compound  symmetry  system  theory  remark  result
monoclinic aluminum tin selenide (Al4SnSe7)  Pc  -  r2SCAN+rVV10  -  n(Al 3p) per atom summed over filled states 1.7; n(Sn 5s) per atom summed over filled states 1.9; centre of gravity of the occupied Sn 5s states with respect to the top of the valence band -5.00 eV; n(Sn 5p) per atom summed over filled states 1.7; n(Se 4p) per atom summed over filled states 4.6; centre of gravity of the occupied Se 4p states with respect to the top of the valence band -2.24 eV
Tl3NpBr6  P21/c  -  r2SCAN+U  -  n(Tl 6s) per atom summed over filled states 2.0; centre of gravity of the occupied Tl 6s states with respect to the top of the valence band -4.31 eV; n(Tl 6p) per atom summed over filled states 0.7; n(Np 6d) per atom summed over filled states 1.7; n(Np 5f) per atom summed over filled states 4.2; centre of gravity of the occupied Np 5f states with respect to the top of the valence band -0.39 eV
Na3Cr2TiTe6  C2/m  -  r2SCAN+rVV10  -  Cr-site μ_spin magnitude (incl. SOC) 3.22 μB; Ti-site μ_spin magnitude (incl. SOC) 0.94 μB; net spin moment with SOC 7.02 μB per formula unit
orthorhombic calcium molybdenum oxide (Ca2MoO4)  Pbca  -  r2SCAN+U  -  electron band mass 7.90 m_0
trigonal Cl8CrGe2Rb  P-3  -  r2SCAN+U+rVV10 shifted to the HSE06 gap  -  n_o(589 nm) 2.07; index of refraction for c-polarized light (589 nm) 2.01
orthorhombic potassium tin arsenide (KSn3As3)  Pnma  119Sn Mössbauer parameters  r2SCAN+rVV10  -  average isomer shift relative to CaSnO3 or SnO2 2.28 mm/s
monoclinic calcium mercury chloride (Ca2HgCl6)  C2/m  -  r2SCAN+rVV10 shifted to the HSE06 gap  -  zero-frequency electronic refractive index 1.79; electronic part of the relative permittivity (ε_el) 3.22; n(589 nm) 1.83; Δn (long-wavelength limit) 0.053; Δn(589 nm) 0.056; constringence 29
cubic Zr-Zn compound ZrZn  Pm-3m  -  DFT-r2SCAN  -  imaginary part of the interband dielectric function at 3 eV 18; imaginary part of the interband dielectric function at 5 eV 6.2
BaLaAu2  P21/m  -  DFT-r2SCAN  -  mean Bader atomic volume of barium 28.1 Å3; mean Bader atomic volume of lanthanum 25.1 Å3; mean Bader atomic volume of gold 33.6 Å3
orthorhombic La-Pt-Au compound La2Pt3Au4  Fmmm  -  DFT-r2SCAN  elastically unstable  stiffness coefficient c11 210 GPa; stiffness coefficient c12 100 GPa; stiffness coefficient c13 79.6 GPa; stiffness coefficient c22 241 GPa; stiffness coefficient c23 103 GPa; stiffness coefficient c33 205 GPa
monoclinic NiP2Se6  C2  -  DFT-HSE06  -  computed smallest direct gap 0.91 eV; computed band gap including spin-orbit coupling 0.61 eV
benitoite-type BaO9Si3Sn  -  -  DFT-r2SCAN  -  mean Bader atomic volume of barium 26.4 Å3; mean Bader atomic volume of tin 9.4 Å3; mean Bader atomic volume of silicon 2.8 Å3; mean Bader atomic volume of oxygen 16.4 Å3